DFT results

Task: estimate the LAK on r2SCAN geometries result for an O atom (bonded to 2 In, 1 Ga and 1 Zn; 3.38 Å from the defect) at an O vacancy (charge +2; the missing O was bonded to 1 In, 1 Ga and 1 Zn; nearest metals Zn at 2.1 Å, In at 2.5 Å, Ga at 3.0 Å, Ga at 3.1 Å and Ga at 3.5 Å) in amorphous InGaZnO$_{4}$ generated with a cooling rate of 270 K/ps (remark: such values missed their lab check; a learned potential made the glass).
Answer: quadrupole coupling C_Q of ¹⁷O -3.46 MHz

Q: What does LAK on r2SCAN geometries give for an O atom (neighbours Zn at 1.93 Å (which has 4 O), Zn at 2.00 Å (4 O), In at 2.10 Å (5 O), Zn at 2.16 Å (5 O); 2.53 Å from the defect) at an O vacancy (charge +2; the missing O was bonded to 3 In and 2 Zn; nearest metals In at 2.5 Å, In at 2.5 Å, Zn at 2.5 Å, In at 2.6 Å and Zn at 2.7 Å) in amorphous In-Zn-O with In:Zn = 1:5 (remark: such values missed their lab check; a learned potential made the glass)?
A: The quadrupole coupling C_Q of ¹⁷O is 2.75 MHz and the field-gradient asymmetry η is 0.44.

Task: estimate the LAK on r2SCAN geometries result for an O atom (bonded to 3 Ga; 2.73 Å from the defect) at an O vacancy (charge +2; the missing O was bonded to 3 Ga; nearest metals Ga at 1.9 Å, Ga at 2.0 Å, Ga at 2.1 Å, Ga at 2.7 Å and Ga at 2.9 Å) in amorphous Ga2O3 (remark: such values missed their lab check; a learned potential made the glass).
Answer: quadrupole coupling C_Q of ¹⁷O 6.20 MHz

Q: What does r2SCAN give for an O atom (bonded to 3 In; 3.49 Å from the defect) at an O vacancy (charge 0; the missing O was bonded to 2 In and 2 Zn; nearest metals Zn at 1.6 Å, In at 1.9 Å, In at 2.2 Å, Zn at 2.4 Å and In at 3.5 Å) in amorphous indium gallium zinc oxide with an atomic ratio of In:Ga:Zn = 2:1:1 (remark: such values missed their lab check; a learned potential made the glass)?
A: The quadrupole coupling C_Q of ¹⁷O is 4.26 MHz and the field-gradient asymmetry η is 0.27.

Q: What does LAK on r2SCAN geometries give for an O atom (bonded to 1 In and 2 Ga; 3.07 Å from the defect) at an O vacancy (charge 0; the missing O was bonded to 1 In and 2 Ga; nearest metals In at 1.6 Å, Ga at 1.7 Å, Ga at 2.1 Å, Ga at 3.5 Å and Ga at 3.7 Å) in amorphous indium gallium zinc oxide with an atomic ratio of In:Ga:Zn = 1:2:1 (remark: such values missed their lab check; a learned potential made the glass)?
A: The quadrupole coupling C_Q of ¹⁷O is 4.30 MHz.

Task: estimate the LAK on r2SCAN geometries result for an O atom (bonded to 3 Ga; 3.54 Å from the defect) at an O vacancy (charge 0; the missing O was bonded to 3 Ga; nearest metals Ga at 1.4 Å, Ga at 1.5 Å, Ga at 2.3 Å, Ga at 2.7 Å and Ga at 3.4 Å) in amorphous In-Ga-O with In:Ga = 1:5 (remark: such values missed their lab check; a learned potential made the glass; includes a lasting rearrangement of the glass).
Answer: quadrupole coupling C_Q of ¹⁷O 5.82 MHz

Q: What does r2SCAN give for an O atom (neighbours Ga at 1.85 Å (which has 4 O), Zn at 1.99 Å (4 O), In at 2.10 Å (5 O); 2.66 Å from the defect) at an O vacancy (charge 0; the missing O was bonded to 1 In, 1 Ga and 2 Zn; nearest metals Ga at 1.5 Å, Zn at 1.5 Å, Zn at 2.3 Å, In at 2.7 Å and Ga at 3.4 Å) in amorphous In-Ga-Zn oxide (In:Ga:Zn = 1:3:2) (remark: such values missed their lab check; a learned potential made the glass)?
A: The quadrupole coupling C_Q of ¹⁷O is 5.51 MHz and the field-gradient asymmetry η is 0.54.

Q: What does r2SCAN give for an O atom (bonded to 2 In and 2 Zn; 2.88 Å from the defect) at an O vacancy (charge 0; the missing O was bonded to 1 In, 1 Ga and 1 Zn; nearest metals In at 1.1 Å, Zn at 1.8 Å, Ga at 2.9 Å, Zn at 3.1 Å and Zn at 3.3 Å) in amorphous indium gallium zinc oxide with an atomic ratio of In:Ga:Zn = 1:1:4 (remark: such values missed their lab check; a learned potential made the glass)?
A: The quadrupole coupling C_Q of ¹⁷O is 3.57 MHz and the field-gradient asymmetry η is 0.14.

Task: estimate the HSE06 on r2SCAN geometries result for an O atom (bonded to 4 Zn; 3.95 Å from the defect) at interstitial H (charge +1; as a hydroxyl; nearest metals Zn at 2.4 Å, Zn at 2.5 Å, Zn at 2.6 Å, In at 2.7 Å and Zn at 2.8 Å) in amorphous In-Zn-O with In:Zn = 1:3 (remark: such values missed their lab check; a learned potential made the glass; includes a lasting rearrangement of the glass).
Answer: quadrupole coupling C_Q of ¹⁷O -2.85 MHz

Q: What does HSE06 on r2SCAN geometries give for an O atom (bonded to 2 In and 2 Zn at 1.98 to 2.16 Å) in amorphous indium gallium zinc oxide with an atomic ratio of In:Ga:Zn = 3:1:2 (pristine, quenched model 4) (remark: such values missed their lab check; a learned potential made the glass)?
A: The quadrupole coupling C_Q of ¹⁷O is -2.70 MHz.

Q: What does LAK on r2SCAN geometries give for an O atom (bonded to 3 In and 1 Zn at 2.01 to 2.19 Å) in amorphous indium gallium zinc oxide with an atomic ratio of In:Ga:Zn = 1:1:2 (pristine, quenched model 3) (remark: such values missed their lab check; a learned potential made the glass)?
A: The quadrupole coupling C_Q of ¹⁷O is -1.32 MHz.

Q: What does HSE06 on r2SCAN geometries give for an O atom (bonded to 2 In and 2 Ga; 3.80 Å from the defect) at an O vacancy holding two H (charge +2; as one H on metal and a hydroxyl; the missing O was bonded to 1 In and 3 Zn; nearest metals In at 2.0 Å, Zn at 2.1 Å, Zn at 2.3 Å, Zn at 2.8 Å and Zn at 3.1 Å) in amorphous In-Ga-Zn oxide (In:Ga:Zn = 3:1:1) (remark: such values missed their lab check; a learned potential made the glass)?
A: The quadrupole coupling C_Q of ¹⁷O is 3.95 MHz.